First-principles data

tetragonal MnPt4Zn (P4/mmm, No. 123) was studied in PBEsol+DMFT (remark: not the ground state), where its largest local d moment surviving at long times in the paramagnet equals 3.666 μ_B and its largest instantaneous d-electron local moment equals 3.807 μ_B.